First-principles data

CaPd4Si4 [P42/nmc, no. 137]; DFT-r2SCAN; average volume of calcium atoms by Bader partitioning: 14.2 Å3; average volume of palladium atoms by Bader partitioning: 19.1 Å3; average volume of silicon atoms by Bader partitioning: 14.4 Å3
Ba2Ag2Au4Al [I4/mmm]; DFT-r2SCAN; average volume of barium atoms by Bader partitioning: 24.6 Å3; average volume of silver atoms by Bader partitioning: 23.1 Å3; average volume of gold atoms by Bader partitioning: 28.6 Å3; average volume of aluminum atoms by Bader partitioning: 9.2 Å3
Li2TaNbO6 [R3, no. 146]; DFT-r2SCAN; average volume of lithium atoms by Bader partitioning: 3.1 Å3; average volume of tantalum atoms by Bader partitioning: 9.1 Å3; average volume of niobium atoms by Bader partitioning: 9.0 Å3; average volume of oxygen atoms by Bader partitioning: 13.5 Å3
SrPt2Sn4 [Pnma, no. 62]; DFT-r2SCAN; average volume of strontium atoms by Bader partitioning: 18.2 Å3; average volume of platinum atoms by Bader partitioning: 25.7 Å3; average volume of tin atoms by Bader partitioning: 22.7 Å3
YFeGe2 [Pnma, no. 62]; DFT-r2SCAN; average volume of yttrium atoms by Bader partitioning: 15.6 Å3; average volume of iron atoms by Bader partitioning: 14.2 Å3; average volume of germanium atoms by Bader partitioning: 21.3 Å3
CsGeH [P21/m, no. 11]; r2SCAN+rVV10; average volume of cesium atoms by Bader partitioning: 39.8 Å3; average volume of germanium atoms by Bader partitioning: 32.0 Å3; average volume of hydrogen atoms by Bader partitioning: 9.4 Å3
Ba3GdIrO6 [R-3c, no. 167]; DFT-r2SCAN; average volume of barium atoms by Bader partitioning: 23.0 Å3; average volume of gadolinium atoms by Bader partitioning: 15.2 Å3; average volume of iridium atoms by Bader partitioning: 13.3 Å3; average volume of oxygen atoms by Bader partitioning: 13.7 Å3
Y2HfO5 [P21/c, no. 14]; DFT-r2SCAN; average volume of yttrium atoms by Bader partitioning: 12.3 Å3; average volume of hafnium atoms by Bader partitioning: 11.2 Å3; average volume of oxygen atoms by Bader partitioning: 14.0 Å3